Simulation summary

compound	case	theory	remark	+5/+4 CTL referenced to the VBM of amorphous In3GaZn2O8 [eV]	+4/+2 CTL referenced to the VBM of amorphous In3GaZn2O8 [eV]
N-decorated O vacancy near the interface of amorphous HfO2 on amorphous In3GaZn2O8	6.4 Å deep in a-In3GaZn2O8, measured from interface 1	TASK	one site in one model; the glass itself may hold the carrier; the defect moves or rebonds away from this site; includes a wider rearrangement of the stack; its depth differs with its charge; the same calculation in HSE06 missed its lab check	0.28	0.32